Computed values

(111)-oriented TiN with one NH on every N site of the next growth layer, surface Ti atom (bonded to 6 N, and to N of the adsorbate; 0.8 Å below the adsorbate-free surface's top heavy atom) beside adsorbed atomic N, at a coverage of 1.08/nm²
functional: r2SCAN+rVV10
remark: an idealized termination; a bond of the surface opens
shortest Ti–N bond length: 2.00 Å
longest Ti-N bond distance: 2.30 Å
d(Ti–N_ads): 2.02 Å

bare Ir(111), Ti atom (in C6H18N3Ti; bonded to 3 N, and to 3 Ir of the surface) of the adsorbed product of the step Ti(NMe2)4 → Ti(NMe2)3* + NMe2*, coverage 0.98 per nm²
functional: r2SCAN+rVV10
remark: the product may have lower forms
shortest Ti–N bond length: 1.92 Å
longest Ti-N bond distance: 2.04 Å
closest Ti–Ir contact distance to the surface: 2.47 Å
longest Ti–Ir(surf) bond length: 2.72 Å
height h above the top non-H atom of the adsorbate-free slab: 2.2 Å

Si3N4(0001) (β phase, OH: 6.0 nm⁻², NH: 6.0 nm⁻²), Ti atom (in C8H25N4Ti; bonded to 4 N, and to O of the surface) of reacted Ti(NMe2)4 (turned into C8H25N4Ti (with H from the slab, on O)), at a coverage of 0.67/nm²
functional: r2SCAN+rVV10
remark: the surface is metastable, as it has a lower form; other products may be lower
shortest Ti–N bond length: 1.89 Å
longest Ti-N bond distance: 2.23 Å
adsorbate–substrate bond distance d(Ti–O): 2.10 Å
height h above the top non-H atom of the adsorbate-free slab: 2.1 Å